Simulation summary

## α-cristobalite SiO2(101) at a single-silanol coverage of 4.9 groups/nm², etch step (*O)SiF2(CH3) + HF(g) → *OH + SiF3(CH3)(g) (HF breaking the last Si-O back bond), simulation box with 1.63 nm² in-plane area
HSE06-D3(BJ)//r2SCAN+rVV10 results
remark: not checked against measurements
reactant adsorption energy (negative if bound): -0.54 eV
energy of reaction for infinitely separated reactants and products: 0.03 eV
energy of the adsorbed products relative to the separated reactants: -0.31 eV
desorption energy E_des of the volatile product: 0.34 eV